Na2Zn3Cd5P2As4 (Fmm2) by HSE06 => computed minimum direct band gap 0.565 eV
NbIr2Co intermetallic (Amm2) by r²SCAN => volume per atom 14.0 Å^3/atom
Ni2AuZn intermetallic (I4/mmm), -1.5% biaxial strain in the (001) plane by r2SCAN-L (remark: doubtful: the average over energy may be far from the value at the Fermi level itself, and can even change the other way) => density of states N(E) averaged over approximately E_F ± 0.2 eV 0.891 states/eV per atom
PtCoNi6 intermetallic (Pmm2) by LDA (remark: doubtful: it includes the strain energy of another functional's geometry) => formation enthalpy 0.01 eV atom⁻¹
Ti4AlC2Se (P-6m2) by PBEsol+DMFT => computed E_gap 0.00 eV
CdBiAsO5 (P-1), +3% biaxial strain in the (001) plane by r²SCAN (remark: doubtful) => hole effective mass m_h* harmonically averaged over directions 2.741 m₀
lead titanium oxide (PbTi3O7) (P2_1/m), -1.5% uniaxial strain along [010] by r²SCAN => a-axis lattice constant 6.645 Å, unit cell dimension b 3.757 Å, c 10.85 Å, ρ 5.737 g cm⁻³, average distance from each atom to its closest neighbor 1.907 Å, shortest bond length from Ti to its first coordination sphere 1.771 Å [expt.: unstrained PbTi3O7 (monoclinic, P21/m): density = 5790 kg/m³, or 5.79 g/cm³]
MnWCo3 intermetallic (Cc) by GGA-PBEsol => avg. NN distance at the Mn site (6 neighbors) 2.448 Å